## CsKB6H6 [F-43m]
PET-OMat-S (machine-learned potential) results
ΔE_f: -0.32 eV per atom

## SrCaPt3O8 [R3m, No. 160]
PBE results
ΔE_f: -1.36 eV per atom

## Ge2SbAlSe5 [P3m1, No. 156]
LDA results
remark: doubtful: it includes the strain energy of another functional's geometry
ΔE_f: -0.37 eV per atom

## TiSnS4 [C2/m, No. 12]
rev-vdW-DF2 results
remark: doubtful: it includes the strain energy of another functional's geometry
ΔE_f: -0.91 eV per atom

## InGaAsSb [Cm, No. 8]
PBE+D3 results
remark: doubtful: it includes the strain energy of another functional's geometry
ΔE_f: -0.16 eV per atom

## SiC (silicon carbide) [P-6m2, No. 187]
LAK results
remark: doubtful: it includes the strain energy of another functional's geometry
ΔE_f: 0.18 eV per atom
measured: SiC (3C, F-43m): formation enthalpy = -62.7 kJ/mol (298 K)

## InVSe4 [Pmn2_1, No. 31], isolated sheet, 1 layer
PBE+D3(BJ) results
ΔE_f: -0.29 eV per atom

## Ge2CSi3N8 [Pm, No. 6]
r2SCAN results
remark: doubtful
ΔE_f: -0.52 eV per atom

## Tl2VCS [P-6m2]
PBEsol results
ΔE_f: 0.29 eV per atom

## Cs2SnF6 (cesium hexafluorostannate) [P-3m1, No. 164]
r2SCAN results
remark: doubtful: it includes the strain energy of another functional's geometry
ΔE_f: -3.01 eV per atom

## FePtPd2Ni2 [C2, No. 5]
MACE-MPA-0 (machine-learned potential) results
ΔE_f: -0.05 eV per atom

## In2AlGaP4 [Cm]
PBEsol results
ΔE_f: -0.32 eV per atom